DFT results

α-cristobalite SiO2(101) with 4.9 single silanols per nm², etch step (*O)3Si(OH) + HCl(g) → (*O)2SiCl(OH) + *OH (HCl breaking the Si-O back bond), 1.63 nm² cell by r2SCAN+rVV10 => Bader charge of the reacting Si atom at the transition state 3.28 e, Bader charge of the reacting O atom at the transition state -1.50 e, Bader charge of the reacting Cl atom at the transition state -0.77 e, Bader charge of the reacting H atom at the transition state 0.64 e
β-Si3N4(0001) with surface group densities of 6.0 nm⁻² for NH2 and 6.0 nm⁻² for NH, etch step (*N)2(*NH)Si(OCH3) + HF(g) + H2O(g) → (*N)2(*NH)SiF + CH3OH(g) + H2O(g) (HF replacing OCH3, with H2O as the proton's relay), 1.50 nm² slab model by r2SCAN+rVV10 (remark: charges from the smooth valence density) => Bader charge of the reacting Si atom at the transition state 3.10 e, Bader charge of the reacting F atom at the transition state -0.87 e
bare W(110) surface, reaction SiMe3(OMe) → SiMe3* + OMe* (SiMe3(OMe) = methoxytrimethylsilane), slab cell with a surface area of 1.13 nm² by r2SCAN+rVV10 => Bader charge of the reacting Si atom at the transition state 2.66 e, Bader charge of the reacting O atom at the transition state -1.39 e
clean GaN(10-10), reaction Si (adatom) + Ga (top layer) → Si (top layer) + Ga (adatom) (an adatom's exchange into the top layer), 1.32 nm² cell by r2SCAN+rVV10 => Bader charge of the reacting Si atom at the transition state 1.31 e, Bader charge of the reacting Ga atom at the transition state 0.80 e
bare Ru(0001) surface, reaction SiMe3Cl → SiC2H6* + CH3* + Cl* (SiMe3Cl = chlorotrimethylsilane), slab cell with a surface area of 1.01 nm² by r2SCAN+rVV10 => Bader charge of the reacting Si atom at the transition state 2.69 e, Bader charge of the reacting Cl atom at the transition state -0.64 e
hydroxylated m-ZrO2(-111) slab carrying 4.5 bridging OH per nm², reaction O-[C4H12NSi]* + MoO2Cl2 → O-MoOCl2(O[C4H12NSi])* at a full inhibitor layer of bis(dimethylamino)dimethylsilane (bound by SiMe2(NMe2)2 + H* → SiC4H12N* + C2H7N; 2.3 per nm²), slab cell with a surface area of 1.33 nm² by r2SCAN+rVV10 (remark: the reference layer relaxed to a lower form) => Bader charge of the reacting Si atom at the transition state 3.08 e, Bader charge of the reacting Mo atom at the transition state 2.61 e
bare WC(0001), ending in W, reaction SiMe3(NMe2) → SiC4H12N* + CH3* (SiMe3(NMe2) = (dimethylamino)trimethylsilane), slab cell with a surface area of 0.88 nm² by r2SCAN+rVV10 => Bader charge of the reacting Si atom at the transition state 2.28 e, Bader charge of the reacting C atom at the transition state -0.64 e, Bader charge of the reacting H atom at the transition state -0.08 e